First-principles data

| Formula | Space group | System | Theory | Result |
|---|---|---|---|---|
| tetragonal Ba2Zn | #140 | - | PBEsol | in-plane ρ0 × λ (⊥ c) 21.35 10⁻¹⁶ Ω m²; ρλ figure of merit for c-axis transport 17.81 10⁻¹⁶ Ω m²; Poisson's ratio (Voigt–Reuss–Hill average) 0.306; polycrystalline P-wave velocity 2.352 km/s; shear sound speed (polycrystalline) 1.244 km/s; Debye temperature (elastic) 120.9 K |
| tetragonal Ca2AgGa | #123 | - | PBEsol | in-plane ρ0 × λ (⊥ c) 10.27 10⁻¹⁶ Ω m²; ρλ figure of merit for c-axis transport 11.59 10⁻¹⁶ Ω m²; Poisson's ratio (Voigt–Reuss–Hill average) 0.277; polycrystalline P-wave velocity 4.035 km/s; shear sound speed (polycrystalline) 2.242 km/s; Debye temperature (elastic) 258.4 K |
| tetragonal LaY2Cd | #123 | at the lattice parameters of LaY2In | r2SCAN | in-plane ρ0 × λ (⊥ c) 13.30 10⁻¹⁶ Ω m²; ρλ figure of merit for c-axis transport 19.94 10⁻¹⁶ Ω m² |
| AuPd2Sn | I-4m2 | - | r2SCAN | in-plane ρ0 × λ (⊥ c) 11.85 10⁻¹⁶ Ω m²; ρλ figure of merit for c-axis transport 9.250 10⁻¹⁶ Ω m² |
| YHfB4 | P6/mmm | - | PBEsol | in-plane ρ0 × λ (⊥ c) 11.41 10⁻¹⁶ Ω m²; ρλ figure of merit for c-axis transport 15.06 10⁻¹⁶ Ω m²; Poisson's ratio (Voigt–Reuss–Hill average) 0.131; polycrystalline P-wave velocity 7.804 km/s; shear sound speed (polycrystalline) 5.085 km/s; Debye temperature (elastic) 753.5 K |
| tetragonal Ag4SnSb | #99 | - | PBEsol | in-plane ρ0 × λ (⊥ c) 12.00 10⁻¹⁶ Ω m²; ρλ figure of merit for c-axis transport 19.83 10⁻¹⁶ Ω m²; Poisson's ratio (Voigt–Reuss–Hill average) 0.421; polycrystalline P-wave velocity 3.397 km/s; shear sound speed (polycrystalline) 1.256 km/s; Debye temperature (elastic) 156.3 K |
| rhombohedral Y3C | #166 | - | r2SCAN | in-plane ρ0 × λ (⊥ c) 21.21 10⁻¹⁶ Ω m²; ρλ figure of merit for c-axis transport 23.17 10⁻¹⁶ Ω m² |
| NbAs | P-6m2 | - | mBEEF | in-plane ρ0 × λ (⊥ c) 63.50 10⁻¹⁶ Ω m²; ρλ figure of merit for c-axis transport 35.52 10⁻¹⁶ Ω m² |
| rhombohedral LaNiSi2 | #166 | - | r2SCAN+rVV10 | in-plane ρ0 × λ (⊥ c) 14.92 10⁻¹⁶ Ω m²; ρλ figure of merit for c-axis transport 18.62 10⁻¹⁶ Ω m² |
| BaRh2As | R-3m | - | r2SCAN | in-plane ρ0 × λ (⊥ c) 16.52 10⁻¹⁶ Ω m² |
| MgHfZrAg | P4mm | - | r2SCAN | in-plane ρ0 × λ (⊥ c) 19.85 10⁻¹⁶ Ω m²; ρλ figure of merit for c-axis transport 19.73 10⁻¹⁶ Ω m² |
| trigonal V2O | #164 | - | PBEsol | in-plane ρ0 × λ (⊥ c) 9.106 10⁻¹⁶ Ω m²; ρλ figure of merit for c-axis transport 36.21 10⁻¹⁶ Ω m² |
| tetragonal AgCuZn2 | #123 | - | r2SCAN | in-plane ρ0 × λ (⊥ c) 7.832 10⁻¹⁶ Ω m²; ρλ figure of merit for c-axis transport 9.084 10⁻¹⁶ Ω m² |
| tetragonal HfNbMo2 | #123 | - | PBEsol | in-plane ρ0 × λ (⊥ c) 5.702 10⁻¹⁶ Ω m²; ρλ figure of merit for c-axis transport 5.867 10⁻¹⁶ Ω m² |
| tetragonal Sc2Zn | #139 | - | r2SCAN | in-plane ρ0 × λ (⊥ c) 20.43 10⁻¹⁶ Ω m²; ρλ figure of merit for c-axis transport 13.51 10⁻¹⁶ Ω m² |
| tetragonal BaRuNiGe2 | #119 | - | PBEsol | in-plane ρ0 × λ (⊥ c) 31.57 10⁻¹⁶ Ω m²; ρλ figure of merit for c-axis transport 19.74 10⁻¹⁶ Ω m²; Poisson's ratio (Voigt–Reuss–Hill average) 0.260; polycrystalline P-wave velocity 4.139 km/s; shear sound speed (polycrystalline) 2.357 km/s; Debye temperature (elastic) 287.6 K |